DFT results

Calculations on SnSi$_{5}$Ge$_{5}$C [#6] with GGA-PBEsol yield a Ge–neighbour distance averaged over the 4 closest atoms of 2.416 Å and a C–neighbour distance averaged over the 4 closest atoms of 2.126 Å. Calculations on magnesium metagermanate (MgGeO$_{3}$) [#8] with GGA-PBEsol yield a Ge–neighbour distance averaged over the 4 closest atoms of 1.856 Å. Calculations on ordered ZnSn$_{0.5}$Ge$_{0.5}$N$_{2}$ [#7] with r²SCAN yield a Ge–neighbour distance averaged over the 4 closest atoms of 1.869 Å. With r²SCAN, we obtain for GeSn$_{2}$N$_{4}$ [#11] a Ge–neighbour distance averaged over the 4 closest atoms of 1.871 Å. Calculations on ordered MgSn$_{0.5}$Ge$_{0.5}$N$_{2}$ [#7] with GGA-PBEsol yield a Ge–neighbour distance averaged over the 4 closest atoms of 1.873 Å. With GGA-PBEsol, we obtain for InSiGeNbO8 [I-4m2] (remark: doubtful) a Ge–neighbour distance averaged over the 4 closest atoms of 1.746 Å. With r²SCAN, we obtain for Si$_{5}$C$_{3}$SnGe [#8] a Ge–neighbour distance averaged over the 4 closest atoms of 2.505 Å and a Sn–neighbour distance averaged over the 4 closest atoms of 2.636 Å. Calculations on ordered Si$_{0.5}$Ge$_{0.5}$ [#45] with GGA-PBE yield a Ge–neighbour distance averaged over the 4 closest atoms of 2.464 Å. With GGA-PBEsol, we obtain for GeSiN2O [Cm] a Ge–neighbour distance averaged over the 4 closest atoms of 1.813 Å. Calculations on ordered Si$_{0.625}$Ge$_{0.375}$ [#1] with GGA-PBE yield a Ge–neighbour distance averaged over the 4 closest atoms of 2.455 Å. With GGA-PBEsol, we obtain for SnGe$_{2}$ [#8] a Ge–neighbour distance averaged over the 4 closest atoms of 2.559 Å. Calculations on ScInGe$_{2}$O$_{7}$ [#5] with GGA-PBEsol (remark: doubtful) yield a Ge–neighbour distance averaged over the 4 closest atoms of 1.760 Å.